Within r2SCAN+D3(BJ), rhombohedral InSe is found to have a cell volume per atom of 29.6 Å3/atom.
Within vdW-DF3-opt1, BaScLiSSe₂ (space group Cmcm, #63) (+2% biaxial strain in the (100) plane) is found to have a cell volume per atom of 23.4 Å3/atom.